3C-SiC (F-43m) with Te on 3.12% of the Si sites (1.5×10²¹ cm⁻³), periodic array of neutral dopants, at the undoped r2SCAN lattice, site symmetry -43m, no spin-orbit coupling by HSE06 on r2SCAN geometries (remark: not checked against measurements; another form is close in energy, and other methods may prefer it) -> mean energy of the Te s level in the conduction band (above the valence band edge) 4.41 eV, bottom of the Te s level in the conduction band (above the valence band edge) 4.41 eV, top of the Te s level in the conduction band (above the valence band edge) 4.41 eV, filling of the Te s level in the conduction band 0.0 %, share on Te of the Te s level in the conduction band 25 %